Computed values

| compound | symmetry | case | method | calculated energy band gap [eV] |
|---|---|---|---|---|
| ZrCoNi | Cmcm | keeping the TaCoNi lattice | DFT-HSE06 | 0.0 |
| BaSrCuP2 | Cmc2_1 | (001) plane strained biaxially by +1% | DFT-r2SCAN | 0.0 |
| Ni2PdIn2 | P3m1 | - | DFT-HSE06 | 0.0 |
| Sr3HfSnO7 | I4mm | - | DFT-HSE06 | 4.7 |
| Sc8Mn3SnN2 | Amm2 | - | HISS | 0.0 |
| Be2Si2P3As | Fmm2 | P1 order with 67% unlike pairs | optB86b-vdW | 0.8 |
| ScTaS4 | P2/m | (100) plane strained biaxially by +0.8% | HSE06+D3 | 0.8 |
| CsCu2P | I4_1/amd | at 1 gigapascals | DFT-PBEsol | 0.7 |
| MgTa2Pt4Zn | R-3m | - | DFT-HSE06 | 0.0 |
| MnCo2Pb | Fm-3m | +1.5% strain applied along the [001] axis | PBEsol+DMFT | 0.0 |
| MgBeGe2P4 | I-4 | keeping the MgBeSi2P4 lattice | PBEsol0 | 2.4 |
| IrIn2BiO8 | Cmmm | (001) plane strained biaxially by -1.6% | DFT-HSE06 | 1.4 |